Simulation summary

- tetragonal lithium nitride hydride [No. 88]: r2SCAN meta-GGA highest phonon frequency 984 cm-1, highest longitudinal phonon frequency at gamma 977 cm-1, mean phonon frequency 471 cm-1, Debye temperature of the mean phonon frequency 904 K, widest phonon gap 79 cm-1, zero point energy 87.7 meV/atom